Simulation summary

When adsorbed atomic P on the (111) surface of Cu [Fm-3m] (unreconstructed, with the A step (close-packed, with a square microfacet), on the vicinal (557) surface with terraces 12.4 Å wide, one P per 7.6 Å of step, with P in the terrace's middle, in an hcp hollow, bonded to 3 Cu of the terrace) is calculated with r2SCAN+rVV10 on rescaled PBEsol geometries (remark: not checked against measurements), the energy relative to the most stable terrace site is 0.08 eV.
We ran DFT-PBEsol on atomic N_ads on the (111) face of aluminum [Fm-3m] ((332) vicinal, no reconstruction, B step close-packed with triangular microfacet, terrace 13.1 Å, θ = 1 N per 8.5 Å of step, step-bound N, Al coordination 2 (step foot), 1 (terrace), 1 (step edge)) (remark: not checked against measurements) and found that its energy relative to the most stable terrace site is -0.15 eV.
When adsorbed atomic N on the (100) surface of TiN [Fm-3m] (unreconstructed, with the step along [010], on the vicinal (501) surface with terraces 10.5 Å wide, one N per 8.4 Å of step, with N at the step, bonded to 1 Ti of the step's foot and 1 Ti of the step's edge) is calculated with DFT-PBEsol (remark: not checked against measurements), the energy relative to the most stable terrace site is -1.57 eV.
We ran DFT-PBEsol on adsorbed atomic C on the (111) surface of Rh [Fm-3m] (unreconstructed, with the B step (close-packed, with a triangular microfacet), on the vicinal (332) surface with terraces 12.3 Å wide, one C per 8.0 Å of step, with C at the step, bonded to 1 Rh of the step's edge, 1 Rh of the terrace and 2 Rh of the step's foot) (remark: not checked against measurements) and found that its energy relative to the most stable terrace site is -0.35 eV.